Simulation summary

compound & symmetry & method & remark & B$_0$ [GPa] \\
\hline
ordered CsNa$_{0.5}$Li$_{0.5}$MnTe$_2$ & C222 & GGA-PBEsol & not the ground state & 20 \\